DFT results

Crystal; System; Functional; Remark; Equilibrium charge state with EF = E_VBM of GaN [e]; q (EF at GaN CBM) [e]
V_O + 2H defect close to the HfO₂/GaN(0001) interface; 0.8 Å into the amorphous HfO2 from interface 1, the Ga face, (0001), of GaN against HfO2; TASK; "one site in one model; shallow levels aren't counted; the passivant doesn't stay bonded at the defect; includes a wider rearrangement of the stack"; 4; 0.00
N(Si)2(Ga) dangling-bond defect near the interfaces of Si₃N₄ with the polar faces of GaN; 1.4 Å into the amorphous Si3N4 from interface 1, the Ga face, (0001), of GaN against Si3N4; DFT-HSE06; "one site in one model; shallow levels aren't counted; the carrier is trapped on other atoms nearby"; 0.00; -1
(V_O + H) near the interface of GaN(0001) with overlying Al₂SiO₅; 0.8 Å into the amorphous Al2SiO5 from interface 1, the Ga face, (0001), of GaN against Al2SiO5; DFT-r2SCAN; "one site in one model; shallow levels aren't counted; the passivant doesn't stay bonded at the defect"; 3; 1
V_N near the interface of coherently strained Al₀.₂₅Ga₀.₇₅N on GaN(0001); 1.0 Å into the Al0.25Ga0.75N from interface 1, the Ga face, (0001), of GaN against Al0.25Ga0.75N; TASK; "one site in one model; shallow levels aren't counted"; 1; -1
an N dangling bond (backed by three Ga) with S in place of the N near the interface of SiO2 on the polar faces of GaN; 1.1 Å into the GaN from interface 2, the N face, (000-1), of GaN against SiO2; DFT-HSE06; "one site in one model; shallow levels aren't counted; the defect moves or rebonds away from this site"; 2; 0.00
N_O near the Al₂O₃/GaN(0001) interface; 1.8 Å into the amorphous Al2O3 from interface 2, the N face, (000-1), of GaN against Al2O3, at a site bonded to 3 Al; DFT-r2SCAN; "one site in one model; shallow levels aren't counted; the defect moves or rebonds away from this site"; 0.00; -1